DFT results

- 3C-SiC [F-43m], Mo on Si's site, 3C polytype, charge 0, spin 1, about Td symmetry: HSE06 hybrid DFT net spin magnetization summed over all C sites 0.18 electrons, net spin magnetization summed over all Mo sites 1.57 electrons, net spin magnetization summed over all Si sites 0.25 electrons
- monoclinic HfO2 [P21/c], C on O's site next to La on Hf's site, charge 0, spin 1/2, on the O site with 4 Hf at a mean 2.20 Å, about C1 symmetry: r²SCAN on HSE06 geometries net spin magnetization summed over all C sites 0.59 electrons, net spin magnetization summed over all Hf sites 0.08 electrons, net spin magnetization summed over all La sites 0.03 electrons, net spin magnetization summed over all O sites 0.31 electrons